Computed values

HSE06+D3(BJ) run on ordered W0.25Mo0.75S1.75Se0.25 (P3m1) finished: theoretical bandgap energy = 0.98 eV